compound; space group; system; theory; remark; formation energy [eV/atom]
LaYMg5Cd; P4/mmm; -; r2SCAN+D3(BJ); -; -0.15
As1 Rh1 Te1; P2_13; -; DFT-PBEsol; -; -0.53
Ti-Nb-Fe compound Ti3NbFe2; P4/mmm; -; DFT (LDA); doubtful: it includes the strain energy of another functional's geometry; -0.31
MgIn2; C2/c; -; DFT-r2SCAN; -; -0.09
Ti-Au-Al-Tl compound Ti4Au4AlTl3; P-43m; -; DFT-HSE06; -; -0.15
yttrium iridium rhodium oxide (Y5IrRhO12); C2; -; DFT-PBEsol; -; -2.71
potassium tin telluride (K2Sn3Te5); C2/m; -; DFT-r2SCAN; -; -0.58
vanadium hafnium tantalum carbide (VHfTaC3); I4mm; -; DFT-r2SCAN; -; -0.74
Ti3FeRh2; P4/mmm; -; DFT (LDA); doubtful: it includes the strain energy of another functional's geometry; -0.67
Zn-Ga compound Zn7Ga3; P-1; -; DFT-r2SCAN; -; 0.06
calcium manganese iodide (Ca2MnI6); R-3; two-dimensional crystal, 1 layer; r2SCAN+rVV10; -; -1.71
As5 In10 N2 P1 Sb2; Pm; -; PET-OMAD-S (machine-learned potential); -; 0.03
Ca-Ir-Rh-Al compound CaIr2RhAl4; R-3m; -; DFT (LDA); doubtful: it includes the strain energy of another functional's geometry; -0.82
Ag1 As1 Li2 S4; I-42m; -; WC; doubtful: it includes the strain energy of another functional's geometry; -0.58
iridium palladium silicide (Ir2PdSi2); P4/mbm; -; BLYP; doubtful: it includes the strain energy of another functional's geometry; -0.32
S3 Sb1 Sc4 Te1; Cm; -; DFT-r2SCAN; -; -1.79